When a slab cut parallel to the (110) plane of CoFe (roughly 8 Å in thickness, outermost Fe sites occupied by Ti) is calculated with GGA-PBEsol, the net magnetization is 1.08 Bohr magnetons per atom. When Sr2CdSi2O7 (P-421m) is calculated with GGA-PBEsol, the atomic volume is 14.8 Å3/atom. When a (100)-oriented surface of As2Ga3P (I-4m2, No. 119) (6.0 Å thick layer) is calculated with PET-OMAD-S (machine-learned potential), the E_surf is 0.74 J/m2. We ran PBE+D3(BJ) on ordered Sn0.75Ge0.25S2 (I-42m, No. 121) and found that its bulk modulus is 29 GPa.